compound  symmetry  case  method  Ta–N nearest-neighbour bond length for charge +1 [angstrom]  Δr(Ta) from the lattice site, q = +1 [angstrom]  Ta–N nearest-neighbour bond length for charge 0 [angstrom]  Δr(Ta) from the lattice site, q = 0 [angstrom]  Ta–N nearest-neighbour bond length for charge -2 [angstrom]  Δr(Ta) from the lattice site, q = -2 [angstrom]
Si2CN4  Aea2  Ta on Si's site  DD-RSH-CAM  1.89  0.12  1.96  0.23  1.84  0.40